Relaxed structures from a DFT study of interstitial Li at the Frank partial of interstitial type in Si (Fd-3m)

They can include metastable forms and reference structures, such as a clean host or a free molecule. Learned potentials proposed many of the starting structures, and made any amorphous part.

The defect in the dipole's cell (LiSi624, charge +1), relaxed in r2SCAN:
625
Lattice="20.0514 -20.3168 -0.0005 20.2121 20.3168 -0.0013 0 0 15.3992" pbc="T T T"
Si 25.358 -12.39 0.021
Si 18.648 -9.757 0.018
Si 14.116 -9.164 0.004
Si 20.897 -9.009 0.039
Si 14.131 -6.772 0.043
Si 25.55 6.792 0.044
Si 18.794 9.021 0.039
Si 25.575 9.185 0.003
Si 21.041 9.772 0.018
Si 14.337 12.399 0.02
Si 25.372 -10.047 0.059
Si 27.656 -9.518 0.103
Si 27.652 -7.135 0.12
Si 20.918 -6.658 0.08
Si 29.917 -6.558 0.131
Si 23.198 -5.971 0.101
Si 16.366 -5.899 0.067
Si 23.236 -3.594 0.141
Si 16.377 -3.519 0.118
Si 11.797 -2.812 0.12
Si 18.655 -2.739 0.129
Si 21.023 2.75 0.13
Si 23.299 3.536 0.121
Si 16.445 3.605 0.141
Si 23.317 5.916 0.068
Si 16.489 5.981 0.1
Si 9.775 6.563 0.132
Si 18.767 6.671 0.08
Si 12.038 7.145 0.119
Si 12.035 9.527 0.103
Si 14.319 10.056 0.059
Si 29.94 -4.161 0.182
Si 25.524 -2.888 0.171
Si 18.702 -0.367 0.193
Si 20.976 0.378 0.195
Si 14.16 2.895 0.168
Si 27.832 2.886 0.188
Si 9.756 4.166 0.177
Si 25.5 -0.465 0.283
Si 14.171 0.474 0.28
Si 11.911 -0.295 0.425
Si 27.759 0.299 0.443
Si 8.303 -1.34 1.473
Si 31.398 1.346 1.462
Si 6.016 -1.136 1.597
Si 33.686 1.143 1.596
Si 35.855 -1.949 1.735
Si 33.745 -1.117 1.654
Si 5.958 1.125 1.656
Si 3.849 1.957 1.738
Si 37.827 1.981 1.735
Si 22.095 18.348 1.731
Si 19.949 19.158 1.749
Si 19.76 -19.148 1.751
Si 17.567 -15.994 1.836
Si 6.387 -4.768 1.84
Si 8.504 -3.636 1.84
Si 31.191 3.64 1.84
Si 33.307 4.782 1.839
Si 22.133 16.007 1.834
Si 24.12 -16.06 1.869
Si 19.761 -15.201 1.854
Si 13.08 -13.208 1.868
Si 26.442 -13.25 1.945
Si 19.756 -12.871 1.898
Si 15.264 -12.231 1.887
Si 21.99 -12.143 1.919
Si 15.271 -9.874 1.925
Si 10.807 -9.575 1.892
Si 17.5 -9.018 1.947
Si 10.854 -7.195 1.887
Si 33.334 -4.734 1.897
Si 35.629 -4.248 1.867
Si 6.363 4.741 1.898
Si 28.838 7.212 1.889
Si 22.189 9.033 1.947
Si 28.885 9.592 1.89
Si 24.417 9.89 1.926
Si 17.705 12.154 1.919
Si 24.429 12.247 1.886
Si 19.939 12.883 1.897
Si 26.613 13.223 1.866
Si 13.252 13.257 1.944
Si 19.939 15.214 1.853
Si 28.738 -10.438 2.031
Si 22.009 -9.807 1.961
Si 24.284 -9.181 1.986
Si 31 -7.491 2.042
Si 24.304 -6.817 2.022
Si 17.515 -6.657 1.988
Si 26.585 -6.2 2.048
Si 12.975 -6.032 1.971
Si 19.777 -5.882 2.008
Si 12.964 -3.595 2.035
Si 19.907 5.894 2.008
Si 26.706 6.068 1.977
Si 13.104 6.209 2.048
Si 22.168 6.672 1.99
Si 15.383 6.828 2.022
Si 8.693 7.499 2.042
Si 15.407 9.191 1.986
Si 17.681 9.819 1.961
Si 10.953 10.446 2.031
Si 26.62 -3.792 2.085
Si 19.807 -3.519 2.05
Si 28.899 -3.149 2.137
Si 22.094 -2.788 2.07
Si 15.224 -2.737 2.05
Si 22.114 -0.412 2.127
Si 17.564 0.422 2.126
Si 24.439 2.748 2.059
Si 17.587 2.798 2.069
Si 10.789 3.158 2.136
Si 19.873 3.531 2.051
Si 26.682 3.637 2.097
Si 13.067 3.802 2.083
Si 15.298 -0.341 2.178
Si 24.379 0.352 2.184
Si 28.817 -0.709 2.436
Si 10.877 0.72 2.424
Si 8.828 -0.07 3.335
Si 30.872 0.078 3.328
Si 5.041 -1.928 3.544
Si 34.66 1.939 3.543
Si 32.541 -1.59 3.571
Si 2.887 -1.159 3.647
Si 36.815 1.169 3.643
Si 7.157 1.596 3.575
Si 20.768 -18.342 3.68
Si 36.851 -1.144 3.66
Si 2.853 1.154 3.663
Si 18.936 18.353 3.677
Si 20.835 -16 3.775
Si 23.051 -15.261 3.797
Si 16.468 -15.228 3.765
Si 16.431 -12.906 3.808
Si 23.079 -12.947 3.841
Si 18.644 -12.098 3.826
Si 11.954 -10.233 3.817
Si 9.706 -6.542 3.803
Si 5.184 -4.217 3.756
Si 9.727 -4.152 3.788
Si 32.249 -3.875 3.817
Si 7.445 3.882 3.819
Si 29.964 4.165 3.787
Si 34.512 4.228 3.753
Si 29.987 6.556 3.802
Si 32.121 7.719 3.795
Si 27.737 10.248 3.816
Si 21.05 12.112 3.825
Si 27.784 12.613 3.795
Si 23.262 12.92 3.807
Si 16.615 12.958 3.84
Si 23.228 15.241 3.765
Si 16.647 15.271 3.796
Si 18.863 16.011 3.773
Si 25.358 -12.39 3.87
Si 25.372 -10.047 3.909
Si 18.647 -9.758 3.868
Si 14.114 -9.166 3.853
Si 20.896 -9.009 3.889
Si 14.131 -6.773 3.892
Si 20.919 -6.658 3.929
Si 16.365 -5.9 3.917
Si 23.317 5.916 3.919
Si 18.766 6.671 3.93
Si 25.549 6.797 3.9
Si 18.794 9.021 3.889
Si 25.574 9.187 3.855
Si 21.041 9.772 3.868
Si 14.319 10.057 3.908
Si 14.336 12.4 3.87
Si 27.656 -9.518 3.953
Si 27.652 -7.135 3.969
Si 29.916 -6.554 3.981
Si 23.198 -5.97 3.95
Si 29.936 -4.156 4.027
Si 23.238 -3.594 3.991
Si 16.377 -3.52 3.968
Si 25.525 -2.886 4.019
Si 11.797 -2.813 3.97
Si 18.655 -2.739 3.979
Si 18.702 -0.367 4.043
Si 20.976 0.378 4.045
Si 21.021 2.75 3.982
Si 27.896 2.825 3.986
Si 14.159 2.895 4.018
Si 23.295 3.536 3.977
Si 16.445 3.605 3.99
Si 9.757 4.166 4.027
Si 16.489 5.981 3.95
Si 9.775 6.564 3.982
Si 12.038 7.145 3.969
Si 12.035 9.527 3.953
Si 25.512 -0.464 4.133
Si 14.17 0.474 4.13
Si 11.911 -0.295 4.275
Si 27.771 0.307 4.28
Si 8.304 -1.34 5.323
Si 31.395 1.352 5.315
Si 6.017 -1.136 5.447
Si 33.682 1.145 5.444
Si 33.743 -1.116 5.499
Si 5.958 1.125 5.505
Si 19.754 -19.147 5.598
Si 35.852 -1.947 5.584
Si 3.85 1.957 5.588
Si 37.82 1.98 5.578
Si 22.094 18.348 5.58
Si 19.947 19.159 5.597
Si 24.12 -16.06 5.719
Si 17.563 -15.995 5.684
Si 19.758 -15.202 5.703
Si 13.081 -13.209 5.716
Si 19.754 -12.871 5.747
Si 15.264 -12.232 5.737
Si 10.807 -9.576 5.741
Si 10.854 -7.196 5.737
Si 6.387 -4.769 5.69
Si 33.333 -4.733 5.745
Si 35.628 -4.247 5.716
Si 8.504 -3.636 5.689
Si 31.191 3.647 5.687
Si 6.363 4.741 5.748
Si 33.308 4.782 5.687
Si 28.835 7.212 5.736
Si 28.885 9.591 5.74
Si 24.429 12.249 5.737
Si 19.939 12.884 5.746
Si 26.613 13.222 5.715
Si 19.939 15.214 5.702
Si 22.133 16.007 5.684
Si 26.442 -13.25 5.795
Si 21.989 -12.143 5.769
Si 15.271 -9.875 5.775
Si 22.009 -9.808 5.811
Si 24.284 -9.181 5.836
Si 17.5 -9.018 5.796
Si 17.515 -6.657 5.838
Si 12.975 -6.033 5.821
Si 26.713 6.051 5.822
Si 22.168 6.672 5.839
Si 22.189 9.034 5.797
Si 15.406 9.191 5.835
Si 17.681 9.82 5.811
Si 24.416 9.893 5.776
Si 17.705 12.154 5.768
Si 13.251 13.259 5.793
Si 28.738 -10.437 5.881
Si 30.999 -7.49 5.89
Si 24.304 -6.818 5.872
Si 26.585 -6.2 5.897
Si 19.777 -5.882 5.857
Si 26.621 -3.792 5.933
Si 12.964 -3.596 5.885
Si 19.807 -3.519 5.9
Si 22.095 -2.788 5.918
Si 15.224 -2.737 5.9
Si 24.458 2.749 5.902
Si 17.586 2.798 5.919
Si 19.871 3.531 5.901
Si 26.717 3.613 5.89
Si 13.067 3.802 5.933
Si 19.907 5.895 5.858
Si 13.104 6.21 5.897
Si 15.383 6.828 5.872
Si 8.693 7.499 5.892
Si 10.952 10.447 5.881
Si 28.899 -3.149 5.985
Si 22.117 -0.411 5.976
Si 15.298 -0.341 6.027
Si 17.563 0.422 5.975
Si 24.382 0.353 6.029
Si 10.789 3.158 5.986
Si 28.814 -0.709 6.276
Si 10.877 0.72 6.274
Si 8.829 -0.07 7.185
Si 30.87 0.076 7.174
Si 5.041 -1.928 7.394
Si 32.542 -1.589 7.418
Si 7.157 1.596 7.425
Si 34.662 1.939 7.388
Si 20.766 -18.342 7.526
Si 2.886 -1.159 7.496
Si 36.852 -1.144 7.507
Si 2.851 1.154 7.512
Si 36.817 1.169 7.492
Si 18.937 18.353 7.526
Si 20.834 -16 7.623
Si 23.05 -15.261 7.646
Si 16.469 -15.228 7.615
Si 5.184 -4.217 7.605
Si 9.727 -4.152 7.638
Si 29.964 4.166 7.633
Si 34.513 4.228 7.602
Si 29.987 6.557 7.649
Si 32.121 7.719 7.643
Si 27.784 12.612 7.645
Si 23.228 15.242 7.615
Si 16.648 15.271 7.643
Si 18.863 16.011 7.622
Si 16.431 -12.907 7.657
Si 23.079 -12.947 7.691
Si 25.358 -12.39 7.72
Si 18.644 -12.098 7.676
Si 11.954 -10.233 7.666
Si 18.647 -9.758 7.718
Si 14.114 -9.166 7.703
Si 20.896 -9.009 7.739
Si 14.131 -6.773 7.742
Si 9.706 -6.542 7.652
Si 32.25 -3.874 7.666
Si 7.445 3.882 7.669
Si 25.551 6.794 7.738
Si 18.794 9.021 7.739
Si 25.575 9.185 7.702
Si 21.041 9.772 7.718
Si 27.738 10.248 7.666
Si 21.05 12.112 7.675
Si 14.336 12.4 7.718
Si 23.262 12.921 7.657
Si 16.615 12.958 7.69
Si 25.371 -10.047 7.758
Si 27.655 -9.518 7.802
Si 27.652 -7.135 7.818
Si 20.919 -6.658 7.779
Si 29.916 -6.555 7.83
Si 23.198 -5.97 7.8
Si 16.365 -5.9 7.767
Si 23.239 -3.595 7.84
Si 16.377 -3.52 7.818
Si 11.797 -2.813 7.82
Si 18.655 -2.739 7.828
Si 21.023 2.75 7.828
Si 27.895 2.824 7.815
Si 23.299 3.535 7.815
Si 16.444 3.605 7.841
Si 23.318 5.915 7.767
Si 16.489 5.981 7.8
Si 9.775 6.564 7.831
Si 18.766 6.671 7.779
Si 12.038 7.145 7.819
Si 12.035 9.527 7.802
Si 14.319 10.057 7.758
Si 29.938 -4.158 7.872
Si 25.525 -2.886 7.866
Si 18.702 -0.367 7.892
Si 20.976 0.378 7.892
Si 14.159 2.895 7.868
Si 9.756 4.166 7.876
Si 25.514 -0.464 7.979
Si 14.171 0.473 7.979
Si 11.911 -0.295 8.125
Si 27.774 0.307 8.123
Si 8.303 -1.34 9.172
Si 31.401 1.35 9.156
Si 6.016 -1.136 9.297
Si 33.748 -1.118 9.344
Si 33.687 1.143 9.289
Si 19.758 -19.148 9.447
Si 35.857 -1.949 9.433
Si 5.957 1.125 9.355
Si 3.849 1.957 9.437
Si 37.825 1.981 9.424
Si 22.095 18.348 9.43
Si 19.949 19.158 9.446
Si 17.566 -15.995 9.532
Si 6.387 -4.768 9.54
Si 8.504 -3.636 9.539
Si 31.192 3.644 9.53
Si 33.308 4.783 9.536
Si 22.133 16.007 9.534
Si 24.12 -16.06 9.568
Si 19.76 -15.202 9.553
Si 13.081 -13.208 9.564
Si 26.442 -13.25 9.644
Si 19.755 -12.871 9.596
Si 15.264 -12.231 9.586
Si 21.99 -12.143 9.619
Si 15.271 -9.874 9.624
Si 10.807 -9.575 9.59
Si 17.5 -9.018 9.646
Si 10.854 -7.196 9.587
Si 33.335 -4.734 9.592
Si 35.63 -4.248 9.566
Si 6.363 4.741 9.597
Si 28.838 7.212 9.583
Si 22.189 9.033 9.646
Si 28.885 9.592 9.59
Si 24.417 9.891 9.624
Si 17.705 12.154 9.617
Si 24.429 12.247 9.586
Si 19.939 12.884 9.596
Si 26.613 13.223 9.565
Si 13.252 13.257 9.643
Si 19.94 15.214 9.551
Si 28.738 -10.438 9.73
Si 22.009 -9.808 9.661
Si 24.284 -9.181 9.685
Si 31 -7.492 9.738
Si 24.305 -6.817 9.721
Si 17.515 -6.657 9.688
Si 26.585 -6.201 9.746
Si 12.975 -6.032 9.67
Si 19.777 -5.883 9.707
Si 12.964 -3.595 9.735
Si 19.806 -3.519 9.749
Si 15.224 -2.737 9.75
Si 24.445 2.747 9.748
Si 19.874 3.531 9.749
Si 26.693 3.629 9.697
Si 19.907 5.895 9.707
Si 26.709 6.063 9.667
Si 13.104 6.209 9.747
Si 22.168 6.672 9.688
Si 15.383 6.828 9.722
Si 8.693 7.499 9.741
Si 15.406 9.191 9.685
Si 17.681 9.819 9.66
Si 10.953 10.446 9.73
Si 26.621 -3.792 9.78
Si 28.901 -3.154 9.832
Si 22.094 -2.789 9.767
Si 22.113 -0.412 9.824
Si 17.564 0.422 9.824
Si 17.587 2.798 9.768
Si 10.789 3.158 9.836
Si 13.067 3.802 9.783
Si 15.299 -0.341 9.877
Si 24.378 0.351 9.872
Si 28.826 -0.712 10.117
Si 10.877 0.72 10.124
Si 8.828 -0.07 11.035
Si 30.885 0.07 11.013
Si 5.041 -1.928 11.244
Si 34.676 1.943 11.227
Si 32.554 -1.596 11.265
Si 2.887 -1.159 11.346
Si 36.827 1.168 11.339
Si 7.157 1.596 11.275
Si 20.767 -18.342 11.377
Si 36.856 -1.145 11.356
Si 2.852 1.154 11.362
Si 34.519 4.23 11.447
Si 18.941 18.352 11.375
Si 20.835 -16 11.473
Si 23.051 -15.261 11.496
Si 16.474 -15.226 11.465
Si 16.433 -12.905 11.506
Si 23.079 -12.947 11.541
Si 18.646 -12.098 11.525
Si 11.954 -10.231 11.516
Si 9.706 -6.541 11.502
Si 5.184 -4.217 11.455
Si 9.727 -4.151 11.487
Si 32.254 -3.879 11.516
Si 7.445 3.882 11.519
Si 29.966 4.169 11.477
Si 29.986 6.563 11.501
Si 32.123 7.72 11.492
Si 27.736 10.25 11.514
Si 21.05 12.112 11.525
Si 27.783 12.614 11.494
Si 23.262 12.92 11.507
Si 16.616 12.956 11.539
Si 23.228 15.241 11.465
Si 16.649 15.269 11.493
Si 18.865 16.011 11.472
Si 25.358 -12.391 11.57
Si 25.372 -10.047 11.608
Si 18.648 -9.758 11.567
Si 14.115 -9.165 11.552
Si 20.896 -9.009 11.589
Si 14.131 -6.773 11.592
Si 20.918 -6.659 11.629
Si 23.197 -5.972 11.649
Si 16.365 -5.899 11.617
Si 27.85 2.859 11.625
Si 23.317 5.916 11.617
Si 16.489 5.981 11.65
Si 18.767 6.671 11.629
Si 25.55 6.793 11.59
Si 18.794 9.021 11.589
Si 25.575 9.185 11.552
Si 21.041 9.772 11.568
Si 14.32 10.056 11.608
Si 14.337 12.399 11.568
Si 27.656 -9.518 11.652
Si 27.652 -7.136 11.668
Si 29.917 -6.56 11.679
Si 29.942 -4.162 11.717
Si 23.235 -3.596 11.69
Si 16.377 -3.519 11.668
Si 25.522 -2.893 11.715
Si 11.797 -2.812 11.669
Si 18.655 -2.739 11.678
Si 18.702 -0.367 11.742
Si 20.976 0.378 11.742
Si 21.023 2.75 11.679
Si 14.16 2.895 11.717
Si 23.299 3.536 11.668
Si 16.445 3.605 11.69
Si 9.757 4.166 11.726
Si 9.775 6.563 11.681
Si 12.038 7.145 11.669
Si 12.035 9.527 11.652
Si 25.489 -0.472 11.831
Si 14.171 0.473 11.829
Si 11.911 -0.295 11.974
Si 27.749 0.275 11.951
Si 8.303 -1.339 13.022
Si 31.488 1.334 12.989
Si 6.016 -1.136 13.147
Si 33.757 -1.128 13.194
Si 5.957 1.125 13.205
Si 33.759 1.136 13.151
Si 19.758 -19.148 13.298
Si 35.867 -1.954 13.284
Si 3.849 1.957 13.288
Si 37.825 1.981 13.278
Si 22.095 18.348 13.28
Si 19.949 19.158 13.297
Si 24.12 -16.06 13.418
Si 17.567 -15.995 13.384
Si 19.761 -15.202 13.403
Si 13.082 -13.201 13.415
Si 19.756 -12.871 13.446
Si 15.268 -12.23 13.436
Si 10.808 -9.573 13.44
Si 10.854 -7.194 13.437
Si 6.387 -4.768 13.39
Si 33.337 -4.738 13.443
Si 35.632 -4.252 13.416
Si 8.504 -3.635 13.389
Si 31.217 3.655 13.374
Si 6.364 4.741 13.447
Si 33.332 4.791 13.389
Si 28.835 7.219 13.432
Si 28.884 9.598 13.439
Si 24.429 12.247 13.436
Si 19.939 12.883 13.446
Si 26.613 13.223 13.415
Si 19.94 15.214 13.402
Si 22.134 16.007 13.384
Si 26.442 -13.25 13.494
Si 21.99 -12.143 13.469
Si 15.272 -9.873 13.474
Si 22.009 -9.808 13.511
Si 24.284 -9.182 13.535
Si 17.501 -9.018 13.496
Si 17.515 -6.656 13.538
Si 12.975 -6.032 13.52
Si 26.711 6.064 13.519
Si 22.168 6.672 13.538
Si 22.189 9.033 13.496
Si 15.407 9.191 13.535
Si 17.681 9.819 13.51
Si 24.417 9.891 13.474
Si 17.705 12.154 13.468
Si 13.253 13.255 13.493
Si 28.738 -10.438 13.58
Si 31.001 -7.492 13.59
Si 24.303 -6.818 13.571
Si 26.584 -6.204 13.597
Si 19.777 -5.882 13.557
Si 26.613 -3.796 13.634
Si 12.964 -3.595 13.585
Si 19.806 -3.519 13.599
Si 22.094 -2.788 13.618
Si 15.224 -2.737 13.6
Si 24.448 2.747 13.601
Si 17.587 2.798 13.618
Si 19.873 3.531 13.6
Si 26.7 3.628 13.586
Si 13.067 3.802 13.633
Si 19.907 5.895 13.557
Si 13.104 6.209 13.597
Si 15.383 6.828 13.571
Si 8.693 7.499 13.591
Si 10.953 10.445 13.581
Si 28.898 -3.181 13.682
Si 22.111 -0.412 13.676
Si 15.299 -0.341 13.727
Si 17.564 0.422 13.675
Si 24.376 0.353 13.731
Li 29.118 1.905 13.684
Si 10.789 3.158 13.685
Si 28.807 -0.746 14
Si 10.877 0.72 13.974
Si 8.828 -0.07 14.885
Si 30.893 0.067 14.861
Si 5.041 -1.927 15.094
Si 32.563 -1.601 15.115
Si 7.157 1.596 15.125
Si 34.682 1.944 15.11
Si 20.766 -18.342 15.228
Si 2.887 -1.159 15.196
Si 36.855 -1.145 15.21
Si 2.851 1.154 15.212
Si 36.833 1.168 15.197
Si 18.94 18.352 15.227
Si 20.836 -16 15.323
Si 23.052 -15.261 15.346
Si 16.476 -15.225 15.315
Si 5.184 -4.217 15.305
Si 9.727 -4.151 15.337
Si 29.969 4.178 15.343
Si 34.52 4.232 15.31
Si 29.986 6.57 15.345
Si 32.125 7.723 15.345
Si 27.783 12.614 15.345
Si 23.228 15.241 15.315
Si 16.649 15.269 15.346
Si 18.865 16.01 15.323
Si 16.433 -12.904 15.358
Si 23.079 -12.947 15.391
Si 18.646 -12.097 15.375
Si 11.954 -10.229 15.366
Si 9.706 -6.541 15.352
Si 32.253 -3.882 15.364
Si 7.445 3.882 15.369
Si 27.737 10.249 15.366
Si 21.05 12.112 15.375
Si 23.262 12.92 15.357
Si 16.616 12.956 15.39
